crystal	case	functional	remark	spin-up minus spin-down s-electron count in the atomic PAW sphere [electrons]	p-orbital spin population in the atom's PAW sphere [electrons]	net spin of d character in the atom's projector augmented-wave sphere [electrons]
InGaZnO4 in the amorphous phase	In atom (neighbours O at 2.06, 2.10, 2.18, 2.22 and 2.26 Å; nearest metal Zn at 3.11 Å; 4.61 Å from the defect) at an O vacancy (charge +1; the missing O was bonded to 3 In and 1 Zn; nearest metals Zn at 1.8 Å, In at 2.0 Å, In at 2.3 Å, In at 2.5 Å and Ga at 3.6 Å)	DFT-r2SCAN	a learned potential made the glass; this form is never the stable one in HSE06	0.005	0.002	0.000